Within r²SCAN, Zr4C2SbSe (P-6m2) is found to have a nearest-neighbour bond length d(Zr–C) of 2.34 Å, a nearest-neighbour bond length d(Zr–Se) of 2.79 Å and a nearest-neighbour bond length d(Zr–Sb) of 3.02 Å.